{"formula": "Σ7 (321)[-111] symmetric tilt grain boundary in bcc W", "case": "pulled along its normal at 0 K with the lateral lattice held, 60-site bicrystal 5.5 Å across at its narrowest with boundaries 13 Å apart, 520 eV cutoff", "xc": "DFT-r2SCAN", "mean lateral stress (at the highest normal stress, tension positive) [GPa]": 18.9, "shear stress on the boundary plane (at the highest normal stress) [GPa]": 0.0}
{"formula": "Σ = 5 (210) symmetric tilt boundary about [001] in fcc aluminum decorated with substitutional cadmium", "case": "one Cd atom per 0.18 nm² of boundary, pulled along its normal at 0 K with the lateral lattice held, 32-site bicrystal 4.0 Å across at its narrowest with boundaries 15 Å apart", "xc": "DFT-r2SCAN", "mean lateral stress (at the highest normal stress, tension positive) [GPa]": 4.8, "shear stress on the boundary plane (at the highest normal stress) [GPa]": 0.0}